DFT results

Within DD-RSH-CAM, the As interstitial (As<sub>i</sub>) in MgZnSe<sub>2</sub> (space group P-4m2) (atomically ordered alloy) is found to have a nearest-neighbour As–Zn distance, charge state +1 of 2.38 Å, a nearest-neighbour As–Se distance, charge state 0 of 2.35 Å and a nearest-neighbour As–Zn distance, charge state -1 of 2.35 Å.